First-principles data

At the DD-PBE0 on HSE06 geometries level, the (N$_{O}$ + N$_{O}$) complex in B1 MgO (charge +1, spin 1/2, about D2h symmetry, nucleus: Mg with 5 O at 2.07 to 2.12 Å and 1 N at 2.25 Å, 2.25 Å from the atom with the most spin, mean of 4 alike) (remark: this charge is never the stable one) shows a quadrupole coupling eQVzz/h of ²⁵Mg of 3.65 MHz and a net spin on the atom (in its Voronoi cell) of 0.027 electrons.

According to PBEsol, a SrTiO$_3$-based perovskite alloy with 1 Na on the Sr sublattice and 1 Ta on the Ti sublattice per 8 formula units (one SQS cell, no residual stress, Cm, pseudocubic axes a ≤ b ≤ c, single domain, 0 K, strain held fixed) (remark: the same calculation in r2SCAN+rVV10 missed its lab check; a very soft mode makes the permittivity uncertain along one axis; the cell is polar, so this may be a frozen ferroelectric's response; omits the quantum motion that keeps real SrTiO3 non-polar) has a mean static permittivity of 135, a static permittivity along a of 124, a static permittivity along b of 141 and a static permittivity along c of 141.

At the r2SCAN + one-dimensional multiphonon theory with HSE06 coupling level, the (H$_{i}$ + Mg$_{Al}$) complex in α-Al$_2$O$_3$ (R$\bar{3}$c, #167) (total spin moment of 2 μB in the +2 charge state and 1 μB in the +1 charge state) (remark: it has rearranged away from the named sites; one charge is never the lowest (negative U); one charge would lose its carrier to a band; such values missed their lab check badly, and real capture can be far faster) shows a direct multiphonon capture cross-section at 300 K (hole capture at charge +1) of 6.1e-22 cm².

According to HSE06 on r2SCAN+rVV10 geometries, ML NbOI$_2$ (NbOI$_2$ structure) (-2% uniaxial strain along the halogen-bridged axis, other axis clamped, relaxed from a polar start) (remark: not checked against measurements) has an in-plane 2D polarization of 113 pC/m and an effective charge of a metal atom over its polar displacement of 9.4 e.

At the B2GP-PLYP-D3(BJ)//ωB97X-D3(BJ) level, the gas-phase ion-pair formation e⁻ + Zr(NMe2)(OH) → Zr(OH)⁻ + NMe2⁺ (rearranged) + e⁻ (remark: not checked against measurements; a ground state's spin is unsure; spin-contaminated) shows a thermochemical threshold energy at 0 K of 9.18 eV.

According to DD-RSH-CAM, vanadium incorporated on the Al sublattice in monoclinic YAl$_3$N$_4$ (Cm, #8) (ordered-alloy cell, site 2a, N coordination number 4, mean interatomic distance to these N atoms 1.95 Å) has a distance from the V atom to its nearest neighbour, N (charge +2) of 1.73 Å, a displacement of the V atom from the lattice site (charge +2) of 0.05 Å, a distance from the V atom to its nearest neighbour, N (charge +1) of 1.81 Å, a displacement of the V atom from the lattice site (charge +1) of 0.05 Å, a distance from the V atom to its nearest neighbour, N (charge 0) of 1.94 Å and a displacement of the V atom from the lattice site (charge 0) of 0.09 Å.

At the r2SCAN-D4//ωB97X-D3(BJ) level, a gas-phase ligand-exchange intermediate (reactants CrO$_2$Cl$_2$ + AlH(CH$_3$)$_2$, products CrH(O)$_2$Cl + Al(CH$_3$)$_2$Cl) (spin multiplicity 1, containing both the breaking and the forming bonds) (remark: not checked against measurements) shows an enthalpy at 298 K relative to the separated reactants of -98.0 kJ/mol.

At the r2SCAN level, an In atom (bonded to 5 O; 2.51 Å from the defect) at interstitial H (charge +1; as a hydroxyl; nearest metals Zn at 2.4 Å, In at 2.5 Å, Zn at 2.7 Å, In at 2.8 Å and Ga at 2.8 Å) in a-InGaZnO (In:Ga:Zn = 3:1:2) (remark: such values missed their lab check, which had only other elements; a learned potential made the glass) shows a quadrupole coupling C_Q of ¹¹⁵In of -185 MHz and a field-gradient asymmetry η of 0.85.